Simulation summary

Task: estimate the BLYP result for the (11-20) face of InScO3 (#161) (5.4 Å thick film) (remark: doubtful: it includes the strain energy of another functional's geometry).
Answer: surface energy 1.14 J/m²

Q: What does DFT (PBE) give for the (11-20) surface of delafossite PdCoO2 (R-3m) (7.0 Å film)?
A: The surface energy is 1.55 J/m².

Q: What does revPBE give for the (111) face of bcc iron (#229) (14.6 Å thick film) (remark: doubtful: it includes the strain energy of another functional's geometry)?
A: The surface energy is 2.60 J/m².
Experiment gives Fe (δ, Im-3m) a mean surface energy of 1.91 J/m² (at melting point, in argon, zero creep).

Q: What does DFT (PBEsol) give for the (100) face of RuS2 (ruthenium disulfide) (#58) (11.3 Å thick film)?
A: The surface energy is 2.00 J/m².

Task: estimate the DFT (PBEsol) result for the (100) surface of MgSiO3 (C2/m) (10.3 Å film).
Answer: surface energy 1.13 J/m²

Task: estimate the DFT (PBEsol) result for the (10-10) face of FeNi (#166) (3.6 Å thick film).
Answer: surface energy 2.63 J/m²

Task: estimate the PBEsol+D3(BJ) result for the (11-20) face of Zn3GeO4 (#160) (5.1 Å thick film) (remark: doubtful: it includes the strain energy of another functional's geometry).
Answer: surface energy 1.02 J/m²

Task: estimate the PET-OMAD-S (machine-learned potential) result for the (11-20) face of wurtzite indium nitride (5.3 Å thick film).
Answer: surface energy 1.46 J/m²

Task: estimate the DFT (PBE) result for the (110) face of ZrHfCN (#123) (9.2 Å thick film).
Answer: surface energy 1.43 J/m²

Task: estimate the PET-MAD-S 1.6 (machine-learned potential) result for the (010) face of FeB-type titanium monoboride (6.1 Å thick film).
Answer: surface energy 3.32 J/m²

Task: estimate the DFT (PBE) result for the (100) face of RuWN (#129) (4.2 Å thick film).
Answer: surface energy 2.11 J/m²

Q: What does SevenNet-0 (machine-learned potential) give for the (11-20) face of ordered SnSe0.5Te0.5 (#166) (6.5 Å thick film)?
A: The surface energy is 0.32 J/m².